| crystal | symmetry | system | theory | remark | substitution energy [eV] |
|---|---|---|---|---|---|
| Cu3Au-type TiIr$_{3}$ | - | In on the Ir site (In$_\text{Ir}$), 1 in 24 | AM05 | doubtful: it includes the strain energy of another functional's geometry | 0.86 |
| orthorhombic Sr$_{5}$Sn$_{3}$ | #69 | Sb on the Sn site (Sb$_\text{Sn}$) (8-fold site), 1 in 12 | r²SCAN | - | -1.16 |
| FeNiSnO4 | No. 74 | Cu-on-Fe substitution, 1 in every 4 substituted | optPBE-vdW | doubtful: it includes the strain energy of another functional's geometry | 0.09 |
| FeB4 | Pnnm | Ni substituting for Fe, 1 in 8 | PBEsol | - | 1.58 |
| trigonal Hf$_{2}$Ti$_{3}$N$_{4}$ | #164 | P on the N site (P$_\text{N}$) (site 2 of 2), 1 in 16 | PBEsol | - | 3.55 |
| trigonal Rb$_{3}$NaW$_{2}$O$_{8}$ | #164 | Se on the O site (Se$_\text{O}$) (2-fold site), 1 in 24 | PBEsol | - | 2.94 |
| Mg2Zn5S6Se | R3m | Al substituting for Zn (site 5 of 5), 1 in 15 | r2SCAN+D3(BJ) | doubtful: it includes the strain energy of another functional's geometry | 1.38 |
| tetragonal PbSe$_{2}$ | #140 | Be on the Pb site (Be$_\text{Pb}$), 1 in 8 | HSE06 | doubtful | 0.71 |
| monoclinic La$_{3}$Pd$_{4}$Zn$_{4}$ | #12 | Li on the Pd site (Li$_\text{Pd}$) (next to 3 La and 6 Zn), 1 in 12 | HSE06 | doubtful: it includes the strain energy of another functional's geometry | 1.77 |
| NiZnAl4 | Fddd | Fe substituting for Al, 1 in 16 | SevenNet-0 (machine-learned potential) | - | 1.07 |
| La2Pd4InSi3 | P-4m2 | Pt substituting for Pd (site 3 of 3), 1 in 16 | PET-OMat-S (machine-learned potential) | - | -0.50 |
| tetragonal Sr$_{2}$MgIn$_{3}$Al$_{4}$ | #115 | Sn on the Al site (Sn$_\text{Al}$) (site 1 of 3), 1 in 16 | rVV10 | doubtful: it includes the strain energy of another functional's geometry | 0.12 |
| rhombohedral Sb$_{4}$Te$_{3}$ | #166 | Mn on the Sb site (Mn$_\text{Sb}$) (6-fold site), 1 in 28 | PBEsol | - | 0.32 |
| tetragonal Pd$_{2}$MnTe$_{4}$ | #141 | Sb on the Te site (Sb$_\text{Te}$), 1 in 16 | r²SCAN | doubtful: it includes the strain energy of another functional's geometry | 0.22 |
| perovskite ZnGeO$_{3}$ | #62 | Ag on the Ge site (Ag$_\text{Ge}$), 1 in 8 | LDA | doubtful: it includes the strain energy of another functional's geometry | 6.38 |
| tetragonal In$_{2}$AsSb | #129 | S on the As site (S$_\text{As}$), 1 in 8 | LDA | doubtful: it includes the strain energy of another functional's geometry | -0.54 |
| monoclinic InAl$_{2}$As$_{3}$ | #9 | B on the Al site (B$_\text{Al}$) (site 1 of 2), 1 in 12 | PET-OMat-S (machine-learned potential) | - | 2.00 |
| trigonal HfCo$_{6}$Ge$_{4}$Si$_{2}$ | #149 | Ga on the Ge site (Ga$_\text{Ge}$) (site 1 of 3), 1 in 12 | r2SCAN+rVV10 | - | -0.11 |
| hexagonal SrAuSi | #187 | Ga on the Si site (Ga$_\text{Si}$), 1 in 8 | PBEsol | - | 0.13 |
| stannite Cu$_{2}$ZnSiTe$_{4}$ | #121 | Ti on the Zn site (Ti$_\text{Zn}$), 1 in 5 | r²SCAN | - | 0.17 |
| trigonal Sn$_{4}$GeSe$_{10}$ | #164 | vanadium on the Sn site (site 2 of 2), 1 in 12 | LDA | doubtful: it includes the strain energy of another functional's geometry | -0.57 |
| CaYCuSTe2 | Cmcm | Na substituting for Ca, 1 in 6 | r²SCAN | - | 2.11 |
| monoclinic GeSi$_{3}$C$_{3}$Sn | #6 | Sb on the Sn site (Sb$_\text{Sn}$), 1 in 4 | PBEsol+D3(BJ) | doubtful: it includes the strain energy of another functional's geometry | 1.19 |
| orthorhombic ScGa$_{2}$AlN$_{4}$ | #65 | Ti on the Ga site (Ti$_\text{Ga}$), 1 in 8 | r²SCAN | - | -2.66 |